According to DFT (PBEsol), PuSi (F-43m, cubic) (remark: not the ground state) has a density of 7.131 g/cm³, a mean distance to the nearest neighbour of 2.740 Å, a lattice constant a of 6.329 Å and a shortest distance from Pu to another atom of 2.740 Å. Experimentally, PuSi (Pnma) has a density of 10.152 g/cm³ (X-ray).
At the DFT (r2SCAN) level, ordered Sn0.5Ge0.5Se (C2/m, monoclinic) shows a density of 5.893 g/cm³ and a mean distance to the nearest neighbour of 2.876 Å.
At the DFT (r2SCAN) level, CoIr2Pd2 (I4/mmm, tetragonal) shows a density of 15.60 g/cm³, a mean distance to the nearest neighbour of 2.636 Å, a lattice constant a of 2.706 Å, a lattice constant c of 19.08 Å and a mean distance from the Ir site to its 12 nearest neighbours of 2.686 Å.
According to DFT (PBEsol), TaWFe2Co8 (P-4m2, tetragonal) has a density of 11.54 g/cm³, a mean distance to the nearest neighbour of 2.403 Å, a lattice constant a of 4.585 Å, a lattice constant c of 12.98 Å and a mean distance from the Ta site to its 16 nearest neighbours of 2.731 Å.
According to DFT (r2SCAN), CoTe (I-4m2) has a density of 6.972 g/cm³, a mean distance to the nearest neighbour of 2.434 Å, a lattice constant a of 3.969 Å, a lattice constant c of 5.641 Å and a mean distance from the Co site to its 4 nearest neighbours of 2.434 Å. Measurements on CoTe (B8, P63/mmc) find a density of 8.77 g/cm³.
At the DFT (PBEsol) level, MnCoCd2 (P4/mmm, tetragonal) shows a density of 9.039 g/cm³, a mean distance to the nearest neighbour of 2.782 Å, a lattice constant a of 3.934 Å, a lattice constant c of 4.020 Å and a mean distance from the Cd site to its 12 nearest neighbours of 2.802 Å.
According to DFT (r2SCAN), Ti2TaAl3 (Cmmm, orthorhombic) has a density of 6.126 g/cm³, a mean distance to the nearest neighbour of 2.808 Å, a lattice constant a of 3.987 Å, a lattice constant b of 11.93 Å, a lattice constant c of 4.077 Å and a mean distance from the Ta site to its 12 nearest neighbours of 2.838 Å.
According to hybrid DFT (HSE06), PbHfSiO5 (C2/c) has a density of 7.537 g/cm³, a mean distance to the nearest neighbour of 1.814 Å, a lattice constant a of 6.945 Å, a lattice constant b of 9.184 Å, a lattice constant c of 7.513 Å and a β of the conventional cell of 114.8 °.